Calculated properties

DyCl3(001) contacted by Fe3Al2Si4(001)
functional: r2SCAN+rVV10 with HSE06 band edges
remark: this method failed a lab check: a barrier's change between two metals on one substrate; 4f levels left out
n-SBH: 0.346 eV
p-SBH: 4.44 eV

CsCuO(110) contacted by Fe(110)
functional: r2SCAN+rVV10 with HSE06 band edges
remark: this method failed a lab check: a barrier's change between two metals on one substrate
n-SBH: 1.57 eV
p-SBH: 0.616 eV

Hf2S(0001) on NaInSe2(10-14)
functional: r2SCAN+rVV10
minimum interfacial distance: 2.62 Å
interface dipole: 0.906 eV

R-3m RbTmO2(10-14) on P42/mnm GeO2(110)
functional: r2SCAN+rVV10 with HSE06 band edges
remark: 4f levels left out
valence-band offset (film minus the substrate): 0.860 eV
conduction-band offset (film minus the substrate): 2.23 eV